[r²SCAN] SnMg4Te5 (Immm, orthorhombic): volume = 27.7 Å³ per atom
[r2SCAN+D3(BJ)] double perovskite NbLa2LiO6, under biaxial strain of +1% in the (001) plane: volume = 12.9 Å³ per atom